ordered Mg0.25Zn0.75Se (space group #215), N interstitial (N_i), atomically ordered alloy / r²SCAN with HSE06 band edges (remark: a lower state may be missing) / zero phonon line (hole capture at charge -1): 1.81 eV / relaxation energy (hole capture at charge -1): 0.96 eV / mean phonon energy (hole capture at charge -1): 25 meV / classical barrier to nonradiative capture (hole capture at charge -1): 0.19 eV / emission width at 300 K (hole capture at charge -1): 0.54 eV
MgZnSe2 (space group P-4m2), Rh on Mg's site, an ordered alloy / r²SCAN+rVV10 with HSE06 band edges / zero phonon line (electron capture at charge +1): 2.15 eV / relaxation energy (electron capture at charge +1): 0.34 eV / mean phonon energy (electron capture at charge +1): 24 meV / lower bound on the Huang Rhys factor (electron capture at charge +1): 14.2 / classical barrier to nonradiative capture (electron capture at charge +1): 2.43 eV / emission width at 300 K (electron capture at charge +1): 0.32 eV
γ-InSe (space group #160), Pd interstitial (Pd_i) / r²SCAN+rVV10 with HSE06 band edges (remark: a lower state may be missing) / zero phonon line (electron capture at charge +1): 1.00 eV / relaxation energy (electron capture at charge +1): 0.09 eV / emission width at 300 K (electron capture at charge +1): 0.16 eV
hawleyite (CdS), Bi substituting for Cd (BiCd) / DD-RSH-CAM / zero phonon line (electron capture at charge +2): 2.32 eV / relaxation energy (electron capture at charge +2): 0.43 eV / mean phonon energy (electron capture at charge +2): 35 meV / lower bound on the Huang Rhys factor (electron capture at charge +2): 12.3 / classical barrier to nonradiative capture (electron capture at charge +2): 2.07 eV / emission peak if radiative (electron capture at charge +2): 1.89 eV
tetragonal BaTiO3, Au substituting for Ti (AuTi) / DD-RSH-CAM (remark: the perfect host is probably unstable at 0 K) / zero phonon line (hole capture at charge -2): 2.31 eV / relaxation energy (hole capture at charge -2): 1.27 eV / mean phonon energy (hole capture at charge -2): 75 meV / lower bound on the Huang Rhys factor (hole capture at charge -2): 16.9 / classical barrier to nonradiative capture (hole capture at charge -2): 0.22 eV / emission peak if radiative (hole capture at charge -2): 1.05 eV
ordered Mg0.75Cd0.25Te (space group #215), Na substituting for Mg (NaMg), atomically ordered alloy / r²SCAN+rVV10 with HSE06 band edges + a polaron self-interaction correction (remark: not converged with the cell's size; this method missed its lab check on levels) / zero phonon line (electron capture at charge 0): 2.07 eV / relaxation energy (electron capture at charge 0): 0.37 eV / mean phonon energy (electron capture at charge 0): 22 meV / lower bound on the Huang Rhys factor (electron capture at charge 0): 16.7 / classical barrier to nonradiative capture (electron capture at charge 0): 1.95 eV / emission width at 300 K (electron capture at charge 0): 0.34 eV
ordered In0.25Al0.75P (space group #215), Sb substituting for Al (SbAl), atomically ordered alloy / r²SCAN with HSE06 band edges / zero phonon line (electron capture at charge +2): 1.33 eV / relaxation energy (electron capture at charge +2): 0.27 eV / mean phonon energy (electron capture at charge +2): 40 meV / lower bound on the Huang Rhys factor (electron capture at charge +2): 6.8 / classical barrier to nonradiative capture (electron capture at charge +2): 1.04 eV / emission width at 300 K (electron capture at charge +2): 0.30 eV
Pb2ZrTiO6 (space group R3m), Er on Pb's site, on the 3a site with 9 O neighbours at a mean 2.77 Å / r²SCAN with HSE06 band edges + a polaron self-interaction correction (remark: this method missed its lab check on levels) / zero phonon line (hole capture at charge 0): 3.33 eV / relaxation energy (hole capture at charge 0): 0.75 eV / mean phonon energy (hole capture at charge 0): 77 meV / lower bound on the Huang Rhys factor (hole capture at charge 0): 9.8 / classical barrier to nonradiative capture (hole capture at charge 0): 2.20 eV / emission width at 300 K (hole capture at charge 0): 0.60 eV
ordered Hf0.5Zr0.5O2 (space group #65), Be substituting for Zr (BeZr) / r²SCAN with HSE06 band edges / zero phonon line (electron capture at charge +2): 4.00 eV / relaxation energy (electron capture at charge +2): 3.13 eV / mean phonon energy (electron capture at charge +2): 48 meV / lower bound on the Huang Rhys factor (electron capture at charge +2): 65.1 / classical barrier to nonradiative capture (electron capture at charge +2): 0.06 eV
Y3Al5O12 garnet, Ag substituting for Y (AgY) / r²SCAN with HSE06 band edges / zero phonon line (electron capture at charge -1): 3.16 eV / relaxation energy (electron capture at charge -1): 1.09 eV / mean phonon energy (electron capture at charge -1): 63 meV / lower bound on the Huang Rhys factor (electron capture at charge -1): 17.3 / classical barrier to nonradiative capture (electron capture at charge -1): 0.98 eV / emission width at 300 K (electron capture at charge -1): 0.67 eV
PbZrO3 (space group #55), Mo substituting for Zr (MoZr) / r²SCAN with HSE06 band edges / zero phonon line (hole capture at charge +1): 2.23 eV / relaxation energy (hole capture at charge +1): 0.90 eV / mean phonon energy (hole capture at charge +1): 73 meV / classical barrier to nonradiative capture (hole capture at charge +1): 0.50 eV / emission width at 300 K (hole capture at charge +1): 0.64 eV
Dy2O3 (space group Ia-3), Ce on Dy's site, on the 8a site with 6 O neighbours at a mean 2.28 Å / HSE06 (remark: not checked against measurements) / zero phonon line (hole capture at charge 0): 3.19 eV / relaxation energy (hole capture at charge 0): 1.20 eV / mean phonon energy (hole capture at charge 0): 65 meV / lower bound on the Huang Rhys factor (hole capture at charge 0): 18.4 / classical barrier to nonradiative capture (hole capture at charge 0): 0.83 eV / emission peak if radiative (hole capture at charge 0): 1.99 eV